According to LDA, the (010) facet of Rh4NiZn (space group C2/m) (11.8 Å thick film) has a workfunction of 4.71 eV.
At the PBEsol level, the Sb_In defect in rock-salt InAs (space group Fm-3m) (1/27 substitution) (remark: doubtful) shows a substitution energy E_sub of 0.24 eV.
At the TM level, the Ta_Nb defect in a sheet of NbAsSe5 (1/4 substitution) shows a D(E) averaged from about 0.4 eV below to about 0.4 eV above E_F of 0.344 states/eV per atom.
According to HSE06, the I_Te defect (site 2 of 6) in CsSiTe3 (space group Cc) (1/24 substitution) has a computed maximum bandgap in the neighbourhood of the Fermi energy of 0.911 eV, a computed occupied-unoccupied gap of 0.911 eV, a total spin magnetic moment of the cell of 1 Bohr magnetons and a maximum local spin moment of 0.246 Bohr magnetons.